Computed values

formula & space group & functional & computed minimum direct energy gap [eV] \\
\hline
rhombohedral Ag3AuO2 & R-3m, no. 166 & HSE06 & 1.601 \\
tetragonal Cs2Mg2AsSb & P4mm, no. 99 & DD-r²SCANH & 1.945 \\